First-principles data

* NiW3 (Fm-3m): PBEsol (remark: without LO-TO splitting) highest-frequency Γ mode without LO–TO splitting 193 cm-1
* Pd3Co2NiSi3 (#6), cell parameters taken from Pd3Pt2NiSi3: PBEsol nearest-neighbor distance averaged over all atoms 2.362 Å, mean radius of the first coordination shell around the cobalt site 2.659 Å